the C-type gadolinium(III) oxide(111) surface (terminated by 3 O over 3 O and 3 O) was studied in r2SCAN, where its specific surface energy equals 0.98 J/m^2.
Within r2SCAN, the UPdGe(101) surface (space group Pnma) (terminated by PdGe over U2PdGe) is found to have a specific surface energy of 1.30 J/m^2.
The (001) surface of tetragonal V2O(PO4) (terminated by a half layer of V over 2 O) was studied in r2SCAN, where its specific surface energy equals 1.22 J/m^2.
the PbIn2S4(001) surface (space group Pnma) (terminated by S over PbS) was studied in r2SCAN, where its specific surface energy equals 0.40 J/m^2.
The (010) surface of K2Na2IrO4 (space group P21/c) (ending in 2 O over 2 Na) was studied in r2SCAN, where its specific surface energy equals 0.68 J/m^2.
Within r2SCAN, the (110) surface of PdAl2 (space group Fm-3m) (ending in PdAl2 over PdAl2) is found to have a specific surface energy of 1.39 J/m^2.
Within r2SCAN, the Ca2RhNbO6(010) surface (space group P2_1/c) (terminated by 2 O over Ca) is found to have a specific surface energy of 1.60 J/m^2.
the AgAsS(100) surface (space group Pnma) (terminated by Ag over S) was studied in r2SCAN, where its specific surface energy equals 0.29 J/m^2.
Within r2SCAN, the YAu3Si2(010) surface (space group C2/m) (terminated by YAu3Si2 over YAu3Si2) is found to have a specific surface energy of 1.16 J/m^2.
the Al2Te5(20-1) surface (space group C2/m) (terminated by Te over Te and Al) was studied in r2SCAN+rVV10, where its specific surface energy equals 0.14 J/m^2.
the L21 MgNi2Sn(110) surface (terminated by MgNi2Sn over MgNi2Sn) was studied in r2SCAN, where its specific surface energy equals 1.13 J/m^2.
the Sr8Al7(110) surface (space group P2_13) (terminated by Sr over Sr (out of SrAl), Sr, Al (out of SrAl) and 2 Al) was studied in r2SCAN, where its specific surface energy equals 0.65 J/m^2.